{"formula": "Ba2GeAsP", "sg": "P21/m, no. 11", "xc": "r2SCAN+rVV10", "electrons per atom (filled shells, Ba 5p)": 6.0, "band centre from the Fermi level (filled shells, Ba 5p) [eV]": -13.67, "electrons per atom (filled shells, Ge 4s)": 1.5, "band centre from the Fermi level (filled shells, Ge 4s) [eV]": -8.70, "electrons per atom (filled shells, Ge 4p)": 3.0, "electrons per atom (filled shells, As 4s)": 1.7}